Computed values

Q: What does EAM (force field) give for CsCl-type TaMo?
A: The mixing enthalpy (reference states: Mo and Ta, both in space group Im-3m) is -82.66 meV atom⁻¹.